{"compound": "Ruddlesden-Popper Sr2TiO4", "space_group": "I4/mmm", "system": "Ti vacancy", "method": "r2SCAN with HSE06 band edges", "charge-state transition level (1+/0) referenced to the VBM [eV]": 1.10}
{"compound": "monoclinic CsYFeS3", "space_group": "P21/m", "method": "HSE06", "theoretical energy band gap [eV]": 2.35}
{"compound": "tetragonal ordered BaIrSn0.5Si0.5", "space_group": "P4mm", "method": "r2SCAN+rVV10", "net spin moment [μB per atom]": 0.00}
{"compound": "orthorhombic FeCo6Rh", "space_group": "Amm2", "method": "r2SCAN with spin–orbit coupling", "MCA constant [MJ/m³]": 0.030, "MAE [meV per magnetic atom]": 0.0025}
{"compound": "orthorhombic LaSc", "space_group": "Cmcm", "method": "r²SCAN", "magnitude of C_Q(Sc) [MHz]": 3.94, "highest nuclear quadrupole resonance frequency of scandium [MHz]": 0.788}
{"compound": "tetragonal Ti2CrSi2", "space_group": "P4/mbm", "method": "r2SCAN with spin–orbit coupling", "MCA constant [MJ/m³]": 0.0072, "MAE [meV per magnetic atom]": 0.0032}
{"compound": "tetragonal Hf5FeRu4", "space_group": "P4/mmm", "method": "r2SCAN with spin–orbit coupling", "MCA constant [MJ/m³]": 0.070, "MAE [meV per magnetic atom]": 0.072}
{"compound": "monoclinic Sr6RhZn2", "space_group": "P21/c", "method": "r²SCAN", "main component V_zz of the EFG tensor at Rh [×10²¹ V/m²]": 1.57, "Rh-site field-gradient asymmetry parameter": 0.14, "main component V_zz of the EFG tensor at Zn [×10²¹ V/m²]": 2.22, "Zn-site field-gradient asymmetry parameter": 0.86, "magnitude of C_Q(Zn) [MHz]": 6.54, "highest nuclear quadrupole resonance frequency of zinc [MHz]": 1.77}
{"compound": "tetragonal La2IrPt3Sn4", "space_group": "P-4m2", "method": "r²SCAN", "main component V_zz of the EFG tensor at Ir [×10²¹ V/m²]": -11.9, "Ir-site field-gradient asymmetry parameter": 0.00}
{"compound": "monoclinic K3BiF7", "space_group": "Cm", "method": "HSE06", "maximum absolute local magnetic moment on Bi (atomic-sphere integration) [μ_B]": 0.16, "maximum absolute local magnetic moment on F (atomic-sphere integration) [μ_B]": 0.12}
{"compound": "orthorhombic MgHf2O5", "space_group": "Cmcm", "system": "Hf-on-Mg antisite defect", "method": "r2SCAN with HSE06 band edges", "charge-state transition level (2+/0) referenced to the VBM [eV]": 5.33, "charge-state transition level (2+/0) under the CBM [eV]": 1.12, "charge-state transition level (0/1-) referenced to the VBM [eV]": 5.38, "charge-state transition level (0/1-) under the CBM [eV]": 1.07, "charge-state transition level (1-/2-) referenced to the VBM [eV]": 5.59, "charge-state transition level (1-/2-) under the CBM [eV]": 0.86}
{"compound": "orthorhombic Y6Ru5Au", "space_group": "Immm", "method": "r²SCAN", "main component V_zz of the EFG tensor at Au [×10²¹ V/m²]": 5.92, "Au-site field-gradient asymmetry parameter": 0.02, "magnitude of C_Q(Au) [MHz]": 78.4, "highest nuclear quadrupole resonance frequency of gold [MHz]": 39.2}